DFT results

Cd1 Ni3 O4, ultrathin sheet
functional: PET-OMat-S (machine-learned potential)
remark: doubtful: the cell and its end members may not have kept one structure
mixing energy relative to isostructural NiO and CdO sheets: 47.21 meV per atom